First-principles data

Calculations on a Ga atom (bonded to 5 O; 3.43 Å from the defect) at interstitial H (charge -1; as a hydroxyl; nearest metals Zn at 2.4 Å, Ga at 2.4 Å, Ga at 2.8 Å, Ga at 3.4 Å and Ga at 3.6 Å) in a-InGaZnO4 obtained at a quenching rate of 270 K ps⁻¹ with LAK on r2SCAN geometries (remark: such values missed their lab check; a learned potential made the glass; metals trap two of the electrons, and in HSE06 such forms are almost never as stable as charge +1; includes a lasting rearrangement of the glass) yield a ⁷¹Ga QCC (C_Q) of 16.2 MHz.